Calculated properties

HISS gives cubic MoCd4 (space group Im-3m, cubic) an electronic density of states near the Fermi level (within about 0.2 eV) of 0.231 states/eV per atom, a DOS spin polarization near E_F of -98.95 %, a VRH shear modulus G of 18.61 GPa, a Young's modulus E in the Hill approximation of 48.62 GPa, a stiffness matrix element C11 of 51.27 GPa and a stiffness matrix element C12 of 37.03 GPa.
DFT (LDA) predicts that TiPt2Se5Te (space group Cm) (at 3 GPa) has an electronic density of states near the Fermi level (within about 0.2 eV) of 0.207 states/eV per atom.
DFT-r2SCAN predicts that tetragonal NbTiSb (space group P4/nmm, tetragonal) has an electronic density of states near the Fermi level (within about 0.2 eV) of 0.729 states/eV per atom, a free-carrier plasma energy averaged over all directions of 3.991 eV, an ω_p (basal plane) of 4.583 eV, a ħω_p,c of 2.405 eV, a ⟨ρλ⟩ (orientational average) of 12.95 10⁻¹⁶ Ω m² and a ρ_0λ within the basal plane of 9.854 10⁻¹⁶ Ω m².
DFT (LDA) gives tetragonal Hf3RuZn2 (space group P4/mmm, tetragonal) an electronic density of states near the Fermi level (within about 0.2 eV) of 0.354 states/eV per atom.